ScAl7N8 (Cm), Mg on Sc's site, an ordered alloy; r2SCAN; d_min(Mg–N), q = 0: 1.98 angstrom; distance of the Mg atom from the lattice site, charge 0: 0.04 angstrom; d_min(Mg–N), q = -1: 2.00 angstrom; distance of the Mg atom from the lattice site, charge -1: 0.04 angstrom
BN (F-43m), interstitial Mg; r2SCAN; d_min(Mg–N), q = +1: 1.77 angstrom; d_min(Mg–N), q = 0: 1.75 angstrom
ordered In0.125Al0.875N (Cm), point defect Mg_Al, alloy with ordered site occupancy, 2a crystallographic site with 4 adjacent nitrogen atoms, 1.91 Å away on average; DD-RSH-CAM; d_min(Mg–N), q = 0: 2.03 angstrom; distance of the Mg atom from the lattice site, charge 0: 0.09 angstrom; d_min(Mg–N), q = -1: 2.03 angstrom; distance of the Mg atom from the lattice site, charge -1: 0.01 angstrom
YAl3N4 (Cm), point defect Mg_Y, alloy with ordered site occupancies; r2SCAN; d_min(Mg–N), q = +1: 1.95 angstrom; distance of the Mg atom from the lattice site, charge +1: 0.44 angstrom; d_min(Mg–N), q = 0: 2.01 angstrom; distance of the Mg atom from the lattice site, charge 0: 0.15 angstrom
α-Si3N4 (P31c), Mg on Si's site, on the 6c site with 4 N neighbours at a mean 1.73 Å; DD-RSH-CAM; d_min(Mg–N), q = 0: 1.90 angstrom; distance of the Mg atom from the lattice site, charge 0: 0.05 angstrom; d_min(Mg–N), q = -1: 1.90 angstrom; distance of the Mg atom from the lattice site, charge -1: 0.08 angstrom; d_min(Mg–N), q = -2: 1.92 angstrom; distance of the Mg atom from the lattice site, charge -2: 0.04 angstrom
Ta3N5 (Cmcm), Mg on Ta's site, on the 8f site with 6 N neighbours at a mean 2.09 Å; r2SCAN (remark: this charge state isn't settled); d_min(Mg–N), q = +1: 2.03 angstrom; distance of the Mg atom from the lattice site, charge +1: 0.21 angstrom; d_min(Mg–N), q = 0: 2.03 angstrom; distance of the Mg atom from the lattice site, charge 0: 0.21 angstrom
alpha-gallium nitride, point defect Mg_Ga; r2SCAN; d_min(Mg–N), q = 0: 1.98 angstrom; distance of the Mg atom from the lattice site, charge 0: 0.10 angstrom; d_min(Mg–N), q = -1: 2.02 angstrom; distance of the Mg atom from the lattice site, charge -1: 0.01 angstrom
Al7BN8 (Cm), point defect Mg_i, alloy with ordered site occupancies; DD-RSH-CAM (remark: the guest may have taken a host atom's site); d_min(Mg–N), q = +1: 2.03 angstrom; d_min(Mg–N), q = 0: 2.07 angstrom